Simulation summary

monoclinic TiSiO4 (P2) by PBEsol (remark: doubtful) → harmonic mean of the directional hole effective masses 2.250 m_e
1T-HfS2 (P-3m1), sheet, 1 layer by LDA → harmonic mean of the directional hole effective masses 0.242 m_e
orthorhombic SnCs2GeBrCl5 (Pmmm) by PBE+D3 → harmonic mean of the directional hole effective masses 0.092 m_e
CsKH2F4 (I422) by r2SCAN → harmonic mean of the directional hole effective masses 2.316 m_e
trigonal PbGe2Si3C6 (P31m) by LAK → harmonic mean of the directional hole effective masses 0.491 m_e
Zr2GeSi3N8 (R3m) by GLLB-SC (remark: doubtful) → harmonic mean of the directional hole effective masses 0.695 m_e
SnPtS2Se2 (Pm), sheet, 3 layers by PBE → harmonic mean of the directional hole effective masses 0.709 m_e
rhombohedral AlScO3 (R3c) by PBEsol → harmonic mean of the directional hole effective masses 1.062 m_e, polycrystalline shear modulus in the Voigt-Reuss-Hill approximation 103.3 GPa, Hill-averaged Young's modulus 262.3 GPa, C11 383.4 GPa, C12 178.1 GPa [experiment: AlScO3 (perovskite, Pnma): shear modulus = 140 GPa (isotropic aggregate value)]
Rb2Au2I3Cl3 (P1) by r2SCAN → harmonic mean of the directional hole effective masses 0.196 m_e, alloy formation enthalpy from the C2/m parent compounds RbAuI3 and RbAuCl3 6.994 meV atom⁻¹
SnGe2SeTe2 (P3m1) by rSCAN → harmonic mean of the directional hole effective masses 0.066 m_e
trigonal MgCd2SeTe2 (P3m1) by AM05 → harmonic mean of the directional hole effective masses 0.260 m_e
YScIn2N4 (C2/m) by PBE (remark: doubtful) → harmonic mean of the directional hole effective masses 0.643 m_e
MgHg3Zn4S8 (R3m) by PBEsol → harmonic mean of the directional hole effective masses 0.276 m_e, alloy formation enthalpy from the R3m parent compounds HgZnS2 and MgZnS2 -0.725 meV atom⁻¹
Bi4Se2S3Te (Cm) by PBE+D3(BJ) → harmonic mean of the directional hole effective masses 0.257 m_e, alloy formation enthalpy from the C2/m parent compounds Bi4Se5Te and Bi4S5Te -0.147 meV atom⁻¹
hexagonal SrBa3H6N2Se12 (P-6) by r2SCAN → harmonic mean of the directional hole effective masses 1.016 m_e
Ba3SrF4I4 (I4mm) by PBEsol (remark: doubtful) → harmonic mean of the directional hole effective masses 1.022 m_e
orthorhombic SrBaF2I2 (Imma) by LDA (VWN) (remark: doubtful) → harmonic mean of the directional hole effective masses 0.973 m_e
triclinic Sn2HfSiO8 (P-1) by PBEsol → harmonic mean of the directional hole effective masses 2.961 m_e
rhombohedral GaAlSc2O6 (R3) by rSCAN (remark: doubtful) → harmonic mean of the directional hole effective masses 1.099 m_e
trigonal LuLaO3 (P3m1) by PBE (remark: doubtful) → harmonic mean of the directional hole effective masses 1.138 m_e
SnSSe (P3m1), sheet, 2 layers by LDA → harmonic mean of the directional hole effective masses 0.405 m_e
cubic Be4TeSe3 (P-43m) by PBEsol+D3 → harmonic mean of the directional hole effective masses 0.316 m_e
trigonal SiSSe (P3m1), atomically thin sheet, number of layers: 1 by r2SCAN+rVV10 (remark: doubtful) → harmonic mean of the directional hole effective masses 0.401 m_e
alpha-MoO3, atomically thin sheet, 2 layers thick by vdW-DF2 → harmonic mean of the directional hole effective masses 1.250 m_e